SevenNet-l3i5 (machine-learned potential) gives Y2PtZn (P4/mmm, #123) (-0.5% biaxial strain in the (001) plane) a volume of 22.3 Å³/atom.

PBE+D3(BJ) predicts that W3MoS8 (P-6m2, #187) (+2.4% biaxial strain in the (0001) plane) has a relative change in the (0001) interplanar spacing of -0.762 %.

LDA gives a sheet of TiSSe an E_vac − EF of 5.62 eV.

PBE gives TiW (Pm-3m, #221) (+1.2% uniaxial strain along [111]) a calculated band gap Eg of 0.00 eV.